DFT results

Q: What does r²SCAN+rVV10 give for amorphous In64Sn29Ga7 oxide (remark: a learned potential made the glass)?
A: The density is 6.688 g/cm³, the Young's modulus is 115.672 GPa, the mean coordination of the cations is 5.654, the mean bond length is 2.117 Å and the formation energy is -1.781 eV/atom.

Q: What does a learned potential give for amorphous S43.2Se39.8Ge17?
A: The density is 3.099 g/cm³, the number density is 32.374 atoms/nm³ and the mean coordination is 2.345.

Task: estimate the r²SCAN+rVV10 result for amorphous Te72Ge17In6Ga5 (remark: a learned potential made the glass).
Answer: density 5.488 g/cm³, Young's modulus 22.604 GPa, mean coordination 2.780, mean bond length 2.731 Å and formation energy -0.036 eV/atom

Task: estimate the r²SCAN result for Ti59Zr24Pt11W6 glass (remark: a learned potential made the glass).
Answer: density 7.498 g/cm³, mean coordination 12.39, mean bond length 2.968 Å and formation energy -0.142 eV/atom

Q: What does r²SCAN+rVV10 give for amorphous Si0.85Mg0.15OxNy (N/(N+O) = 0.5) (remark: a learned potential made the glass)?
A: The density is 2.77 g/cm³.

Task: estimate the r²SCAN result for W73Ni27 glass (remark: a learned potential made the glass; some cells are partly ordered).
Answer: density 16.9 g/cm³

Q: What does a learned potential give for amorphous S63.2As22Te14.8?
A: The density is 3.275 g/cm³, the number density is 35.440 atoms/nm³ and the mean coordination is 2.244.

Q: What does r²SCAN+rVV10 give for amorphous Al52Hf32Si16 oxynitride with 10% N (remark: a learned potential made the glass)?
A: The density is 5.47 g/cm³.

Task: estimate the r²SCAN+rVV10 result for amorphous Ta2O5-ZrO2 (46.2 mol% ZrO2, balance Ta2O5) (remark: a learned potential made the glass).
Answer: density 7.12 g/cm³

Task: estimate the r²SCAN result for amorphous W57B31Mo12 (remark: a learned potential made the glass).
Answer: density 15.2 g/cm³

Q: What does r²SCAN+rVV10 give for amorphous Si50B31Ti19 oxide (remark: a learned potential made the glass)?
A: The density is 2.37 g/cm³.

Q: What does r²SCAN give for Ta76Ti24 glass (remark: a learned potential made the glass; some cells are partly ordered)?
A: The density is 13.5 g/cm³.